DFT results

first transition state for oxidising the Si-Si bond of the cluster Si(SiH₃)F₂-SiH₃ (modelling silicon) with H₂O₂ in water, 1 further explicit water, etchant at 1 mol/L, multistep oxidation; at this point: Si-O forms / B3LYP-D4/C-PCM / distance between the central Si and the leaving Si: 2.367 Å / imaginary frequency magnitude: 72 cm^-1 / internuclear distance of the nascent Si–O bond: 1.968 Å / angle between the forming bond and the leaving-group bond: 143 °
first transition state in the aqueous cleavage of the Si-Si bond of SiF-Si at a corner of a ten-atom cage cut from silicon and capped with H, as on a (111) face (a cluster model of silicon) by water (helped by NH3), 3 further explicit waters, etchant at 1 mol/L, associative path; at this point: Si-O forms and H transfer / B3LYP-D4/C-PCM / distance between the central Si and the leaving Si: 2.464 Å / imaginary frequency magnitude: 374 cm^-1 / internuclear distance of the nascent Si–O bond: 1.964 Å / angle between the forming bond and the leaving-group bond: 168 °
sixth intermediate in the aqueous oxidation of the Si-Si bond of SiF3-SiF3 (a cluster model of silicon) by H2O2, 3 further explicit waters, etchant at 1 mol/L, multistep oxidation; at this point: adduct / B3LYP-D4/C-PCM / distance between the central Si and the leaving Si: 2.393 Å / new Si–O bond length: 1.701 Å / ∠(new bond, bond to LG): 77 °
second saddle point on the aqueous H₂SO₅ oxidation pathway of the Si-Si bond of Si(SiH₃)₂F-SiH₃, a silicon cluster model, 3 further explicit waters, etchant at 1 mol/L, its parts already together, multistep oxidation; at this point: Si-O forms, Si-Si breaks, O-O breaks and H transfer / B3LYP-D4/C-PCM / distance between the central Si and the leaving Si: 2.416 Å / imaginary frequency magnitude: 445 cm^-1
first transition state in the aqueous oxidation of the Si-Si bond of Si(OH)-Si at a corner of a ten-atom cage cut from silicon and capped with H, as on a (111) face (a cluster model of silicon) by H2O2 with F⁻, 3 further explicit waters, etchant at 1 mol/L, its parts already together, multistep oxidation; at this point: Si-O forms and H transfer / B3LYP-D4/C-PCM / distance between the central Si and the leaving Si: 2.353 Å / imaginary frequency magnitude: 140 cm^-1 / internuclear distance of the nascent Si–O bond: 2.036 Å / angle between the forming bond and the leaving-group bond: 88 °
the second transition state in the aqueous oxidation of the Si-Si bond of SiF3-SiF3 (a cluster model of silicon) by peracetic acid, 3 further explicit waters, etchant at 1 mol/L, multistep oxidation; at this point: Si-O forms / B3LYP-D4/C-PCM / distance between the central Si and the leaving Si: 2.334 Å / imaginary frequency magnitude: 47 cm^-1
SiF₃-SiH₂PH₂ in an aqueous medium, prior to attack on the bond marked by the dash / B3LYP-D4/C-PCM / distance between the central Si and the leaving Si: 2.330 Å
the intermediate in the aqueous oxidation of the Si-Si bond of Si(OH)3-Si(GeH3)3 (a cluster model of SiGe) by HO2⁻, 3 further explicit waters, etchant at 1 mol/L, multistep oxidation; at this point: adduct / B3LYP-D4/C-PCM / distance between the central Si and the leaving Si: 2.386 Å
first transition state for oxidising the Si-Si bond of the cluster SiF₃-SiH₂F (modelling silicon) with H₂O₂ in water, 3 further explicit waters, etchant at 1 mol/L, multistep oxidation; at this point: Si-O forms / B3LYP-D4/C-PCM / distance between the central Si and the leaving Si: 2.335 Å / imaginary frequency magnitude: 67 cm^-1
third transition state in the aqueous oxidation of the Si-Si bond of SiF3-SiH2SiH3 (a cluster model of silicon) by H2O2, 3 further explicit waters, etchant at 1 mol/L, multistep oxidation; at this point: Si-O forms, Si-Si breaks, O-O breaks and H transfer / B3LYP-D4/C-PCM / distance between the central Si and the leaving Si: 2.438 Å / imaginary frequency magnitude: 340 cm^-1
second transition state in the aqueous cleavage of the Si-Si bond of Si(OH)3-Si(SiH3)(GeH3)2 (a cluster model of SiGe) by HF, 3 further explicit waters, etchant at 1 mol/L, associative path; at this point: Si-Si breaks / B3LYP-D4/C-PCM / distance between the central Si and the leaving Si: 3.075 Å / imaginary frequency magnitude: 51 cm^-1
transition state in the aqueous oxidation of the Si-Si bond of Si(SiH3)(OH)2-SiH3 (a cluster model of silicon) by H2SO5, 3 further explicit waters, etchant at 1 mol/L, its parts already together, one-step oxidation; at this point: 2 Si-O bonds form, Si-Si breaks, O-O breaks and 2 H transfers / B3LYP-D4/C-PCM / distance between the central Si and the leaving Si: 2.397 Å / imaginary frequency magnitude: 169 cm^-1 / internuclear distance of the nascent Si–O bond: 1.930 Å / angle between the forming bond and the leaving-group bond: 78 °
first intermediate of the wet-etch step in which aqueous HF₂⁻ breaks the Si-Si bond of SiH₂(SiH₃)-SiH₃ (cluster model of silicon), no further explicit waters, etchant at 1 mol/L, associative path; at this point: adduct / B3LYP-D4/C-PCM / distance between the central Si and the leaving Si: 2.341 Å / new Si–F bond length: 1.762 Å / ∠(new bond, bond to LG): 97 °
the gas-phase oxidative addition Rh(Me-amd)(CO)2 + Si2H6 → Rh(Me-amd)(SiH3)2(CO)2, Me-amd: N,N'-dimethylacetamidinate / ωB97X-D3(BJ) / internuclear distance R(Si–Si) of the broken bond in the product structure: 3.06 Å / Mayer bond index of the former Si–Si bond in the product: 0.10 / newly formed Rh–Si bond distance in the product: 2.34 Å / Hirshfeld charge on Rh in the product: 0.25 e
second transition state in the aqueous oxidation of the Si-Si bond of SiF-Si at a corner of a ten-atom cage cut from silicon and capped with H, as on a (111) face (a cluster model of silicon) by H2O2 with NH3, 3 further explicit waters, etchant at 1 mol/L, its parts already together, multistep oxidation; at this point: Si-O forms, Si-Si breaks, O-O breaks and H transfer / B3LYP-D4/C-PCM / distance between the central Si and the leaving Si: 2.505 Å / imaginary frequency magnitude: 388 cm^-1
TS2 for aqueous F⁻ cleavage of the Si-Si bond of Si(SiH₃)(OH)₂-SiH₃ (silicon cluster model), 4 further explicit waters, etchant at 1 mol/L, associative path; at this point: Si-Si breaks / B3LYP-D4/C-PCM / distance between the central Si and the leaving Si: 3.254 Å / imaginary frequency magnitude: 65 cm^-1